Simulation summary

PBEsol + Landauer transport predicts that the Σ3 (111) symmetric tilt grain boundary about the [1-10] axis in CsCl-type NiAl, with S substituting for Al (number of solute atoms per unit GB area = 7.04 nm⁻²) (remark: the same calculation in r2SCAN missed its lab check on pure metals' clean boundaries; the solute changed the boundary's structure; may not be converged) has a specific resistance added to the clean boundary's of 0.922 fΩ m², a specific resistance of 1.60 fΩ m², a mean electron reflection probability of 63.4 % and a Landauer conductance per area of 0.3959 ×10¹⁵ S/m².